DFT results

a freestanding (100)-oriented tetragonal HfO2 (P42/nmc) thin film with a thickness of 8 cation layers (indexed with a = 3.6 Å, b = 3.6 Å, c = 5.2 Å, (2×1) surface cell, unpassivated) was studied in r2SCAN+rVV10 (remark: not checked against measurements; it may have no barrier to the lower form; only metastable), where its ⟨q_Bader⟩ of cations in cation layer 7 (numbered from the higher-E_vac side) equals 2.64 e and its ⟨q_Bader⟩ of cations in cation layer 8 (numbered from the higher-E_vac side) equals 2.61 e. Within r2SCAN+rVV10, the etch step *SnBr + HBr(g) → *SnBr-Br + H (on 1 O) (HBr splitting its H-Br bond; once the site has reacted with 1 HBr) on pristine rutile SnO2(110) (simulation cell of 1.29 nm²) (remark: sensitive to the slab's thickness; the saddle covers only a later part of the step) is found to have a Sn-Br distance at the transition state (a bond that the reaction forms) of 2.86 Å, a bromine–hydrogen separation in the transition state for the bond that breaks of 1.55 Å and a TS imaginary frequency (lower bound) of 336 cm^-1. CoCl2* → CoCl* + Cl* on Co/Si-terminated CoSi(100) with 8.5 Cl/nm² preadsorbed (in-plane cell area 1.17 nm²) was studied in RPBE//rev-vdW-DF2 (remark: the surface itself rearranges; the layer rearranges into a higher form than its reference, and a lower one may exist; an adsorbed state may be short-lived; the barrier may be too high, as the path starts above the reactants' lowest state; only an estimate, as no saddle converged; the reactant is unbound in this method, so this means little), where its transition-state energy relative to the adsorbed reactant equals 1.32 eV. Within HSE, a substitutional lithium atom in Ge (remark: an unsure finite-size correction; spin-orbit coupling matters here, and is left out; may be too deep; a charge may not be stable; this method missed its lab check) is found to have an ε(−/2−) − E_v of 0.39 eV, an E_c − ε(−/2−) of 0.37 eV, an ε(2−/3−) − E_v of 0.62 eV and an E_c − ε(2−/3−) of 0.14 eV.